First-principles data

When Ni$_2$Cu$_2$Al$_3$ (space group No. 160) is calculated with r2SCAN+rVV10 (remark: doubtful: it includes the strain energy of another functional's geometry), the formation energy is -0.09 eV per atom. We ran DFT (LDA) on InGa5Se5S (space group Cm) (remark: doubtful: it includes the strain energy of another functional's geometry) and found that its formation energy is -0.57 eV per atom. We ran DFT (LDA) on Zr$_2$PdSi$_2$ (space group No. 71) (remark: doubtful: it includes the strain energy of another functional's geometry) and found that its formation energy is -1.01 eV per atom. When Li$_2$Ba$_2$ZrS$_5$ (space group No. 12) is calculated with DFT-PBEsol, the formation energy is -1.81 eV per atom. When ordered K$_2$LiAl$_{0.5}$Ga$_{0.5}$P$_2$ (space group No. 23) is calculated with r2SCAN-L, the formation energy is -0.71 eV per atom. When Lu$_4$PdPt$_3$Si$_4$ (space group No. 5) is calculated with DFT-r2SCAN, the formation energy is -1.14 eV per atom. We ran DFT (LDA) on Cu10Zn8InSn (space group I4/mmm) (remark: doubtful: it includes the strain energy of another functional's geometry) and found that its formation energy is -0.03 eV per atom. When HfZrTi2Nb4Ge4 (space group Amm2) is calculated with DFT-r2SCAN, the formation energy is -0.65 eV per atom. We ran DFT-PBEsol on In$_4$Bi$_3$SbS$_8$ (space group No. 166) and found that its formation energy is -0.42 eV per atom. We ran PET-OMat-S (machine-learned potential) on AuAg4In (space group P3m1) and found that its formation energy is 0.01 eV per atom. When Ti$_2$Ni$_2$Ga (space group No. 127) is calculated with DFT-PBEsol, the formation energy is -0.53 eV per atom. When Y$_2$AlCo$_2$Ir (space group No. 12) is calculated with DFT-r2SCAN, the formation energy is -0.47 eV per atom. When PtPd$_3$P (space group No. 12) is calculated with PET-MAD-S 1.6 (machine-learned potential), the formation energy is -0.40 eV per atom. We ran DFT-PBEsol on LaTaN$_2$O (space group No. 26) and found that its formation energy is -2.08 eV per atom. We ran DFT-HSE06 on Sc$_6$IrCo$_5$ (space group No. 65) (remark: doubtful: it includes the strain energy of another functional's geometry) and found that its formation energy is -0.61 eV per atom. When Cr$_2$B (space group No. 140) is calculated with MACE-MPA-0 (machine-learned potential), the formation energy is -0.38 eV per atom. When Cs$_5$CuSb$_2$ (space group No. 166) is calculated with DFT-r2SCAN, the formation energy is -0.49 eV per atom. We ran SOGGA on Mn$_2$Fe (space group No. 12) (remark: doubtful: it includes the strain energy of another functional's geometry) and found that its formation energy is -0.06 eV per atom. When Ba$_3$Cu$_6$SiGe$_2$ (space group No. 12) is calculated with PBEsol+D3(BJ) (remark: doubtful: it includes the strain energy of another functional's geometry), the formation energy is -0.23 eV per atom. When a sheet of BiIn3Sb2Te9 (space group Cm) (1 layer) is calculated with rev-vdW-DF2 (remark: doubtful: it includes the strain energy of another functional's geometry), the formation energy is -0.12 eV per atom. When Li$_4$V$_4$Os$_4$SnPb$_3$ (space group No. 215) is calculated with SOGGA, the formation energy is 0.08 eV per atom. When Ca$_6$HfSe$_6$S$_2$ (space group No. 139) is calculated with LAK (remark: doubtful: it includes the strain energy of another functional's geometry), the formation energy is -2.13 eV per atom. We ran r2SCAN+SOC on Mg$_2$Sc$_2$Pt$_3$ (space group No. 166) (remark: doubtful: it includes the strain energy of another functional's geometry) and found that its formation energy is -1.06 eV per atom. When Sr$_3$ZnTaNbO$_9$ (space group No. 156) is calculated with DFT-HSE06, the formation energy is -2.91 eV per atom. We ran PET-MAD-S 1.6 (machine-learned potential) on ordered Ga$_{0.2}$In$_{0.8}$As$_{0.2}$P$_{0.2}$Sb$_{0.6}$ (space group No. 6) and found that its formation energy is -0.26 eV per atom. When ordered Cd$_{0.375}$Zn$_{0.625}$Se$_{0.5}$Te$_{0.5}$ (space group No. 160) is calculated with DFT-PBEsol, the formation energy is -0.46 eV per atom. We ran DFT-r2SCAN on Cd5STeSe3 (space group Cm) and found that its formation energy is -0.59 eV per atom. When Cs$_2$Pt$_3$Te$_4$ (space group No. 69) is calculated with SOGGA (remark: doubtful: it includes the strain energy of another functional's geometry), the formation energy is -0.55 eV per atom. We ran DFT-r2SCAN on CaLa$_2$Ir (space group No. 166) and found that its formation energy is -0.48 eV per atom. We ran rev-vdW-DF2 on a two-dimensional (2D) nanosheet of ordered In$_{0.875}$Ga$_{0.125}$Se (space group No. 160) (1L) (remark: doubtful: it includes the strain energy of another functional's geometry) and found that its formation energy is -0.43 eV per atom. We ran DFT-HSE06 on Mo$_2$VO$_6$ (space group No. 136) (remark: doubtful: it includes the strain energy of another functional's geometry) and found that its formation energy is -2.09 eV per atom. When CoPd4Al5 (space group P4/mmm) is calculated with DFT-PBEsol, the formation energy is -0.83 eV per atom.